Crystal	Symmetry	Case	Theory	Remark	Base-10 logarithm of the diffusivity D (m²/s) at 100 °C	Base-10 logarithm of the diffusivity D (m²/s) at 400 °C	Base-10 logarithm of the diffusivity D (m²/s) at 800 °C	Diffusion Ea (local Arrhenius slope, 400 °C) [eV]	Common logarithm of the diffusion frequency factor D₀ in m²/s at 400 °C
MoSi2	I4/mmm	H migration by the interstitial mechanism, no tunneling, in the fastest direction, within the (001) plane	RPBE + harmonic transition-state theory on rescaled r2SCAN geometries and vibrations	not checked against measurements	-11.3	-8.9	-7.8	0.39	-6.0